Task: estimate the r2SCAN result for In11La3Pd (space group P4/mmm, No. 123).
Answer: number of electrons in occupied 5s states per In atom 1.1, mean energy of the filled indium 5s states measured from the Fermi level -5.31 eV, number of electrons in occupied 5p states per In atom 1.8 and mean energy of the filled indium 5p states measured from the Fermi level -2.73 eV

Task: estimate the r2SCAN result for Ni5Pt4Cu4 (space group I4/m).
Answer: normalized volume derivative of the magnetic moment, (V/M)(dM/dV) 1.03 and B 209 GPa

Q: What does r2SCAN give for Ni6SiZr2 (space group C2/m, No. 12)?
A: The plasma frequency is 3.20 eV, the rms Fermi velocity ⟨v_F²⟩^(1/2) is 2.71 ×10⁵ m/s, the ρ·λ is 14.0 ×10⁻¹⁶ Ω m², the minimum unscreened plasma frequency is 2.86 eV, the plasma frequency along the direction where it is highest is 3.41 eV and the product of resistivity and electron mean free path along the most favourable axis is 12.3 ×10⁻¹⁶ Ω m².

Q: What does r2SCAN give for HfNiRhZn (space group F-43m, No. 216)?
A: The imaginary part of the interband dielectric function at 3 eV is 16 and the imaginary part of the interband dielectric function at 5 eV is 13.